First-principles data

At the PBEsol+DMFT level, Ti₆O (#162) (under biaxial strain of +2% in the (11-20) plane) shows a largest lasting moment of a d shell in the paramagnet of 0.149 μB, a largest instantaneous moment of a d shell of 1.655 μB and a mass enhancement of the quasiparticles of 1.260. At the LDA level, ZnSe (#194) shows a density of states within about 0.2 eV of the Fermi level of 0.167 states/eV per atom, a mean Fermi velocity of 3.842 10⁵ m/s and an energy relative to the zinc blende structure of 283.1 meV/atom. According to PET-OMat-S (machine-learned potential), Cs2TlInI4 (P2/m) has a bulk modulus of 11 GPa. According to Stillinger-Weber (force field), CdHg₂Zn₂Se₅ (#160) has a shear modulus (Hill average) of 24.14 GPa, a Young's modulus (Hill average) of 63.61 GPa, an elastic constant C11 of 100.9 GPa, an elastic constant C12 of 44.25 GPa, an elastic constant C13 of 36.92 GPa and an elastic constant C33 of 86.88 GPa.